DFT results

## P6322 BaAl2O4(0001) on Pnma ScAlO3(110)
r²SCAN+rVV10 with HSE06 band edges results
band offset VBM(BaAl2O4) − VBM(ScAlO3): -0.631 eV
band offset CBM(BaAl2O4) − CBM(ScAlO3): -1.53 eV

## Nb-V-W compound NbV2W7 [P2/m, no. 10], (011) surface plane
DFT-r2SCAN results
γ_surf: 3.54 J/m2